crystal & space group & case & method & remark & E_seg at the site nearest the fault plane, negative for binding [eV] & segregation energy at the lowest-energy site near the fault (negative = bound) [eV] \\
\hline
cubic elemental ruthenium & Fm-3m & substitutional Mn on the Ru site at the (111) intrinsic stacking fault & r2SCAN & not checked against measurements & 0.196 & -0.057 \\